We ran SCAN on Al1 N2 Sc1 in P4mm, #99 and found that its calculated bandgap is 0.7 eV.
We ran MS0 on thorianite (thorium dioxide) (-2.25% uniaxial strain along [111]) and found that its calculated bandgap is 4.9 eV. In the lab, unstrained ThO2 (Fm-3m) shows a band gap of 5.75 eV.